compound  space group  case  functional  mean nearest-neighbour (NN) spacing [Å]  film thickness measured between the outermost atomic centers [Å]  shortest interatomic distance d_min [Å]
MgTe (magnesium telluride)  F-43m  (110) surface plane, 4.6 Å film  DFT-PBE  2.735  2.730  2.735
hafnium niobium titanium carbide (HfNb2TiC4)  C2/m  (010) surface plane, 7.9 Å film  DFT-PBEsol  2.125  6.271  2.051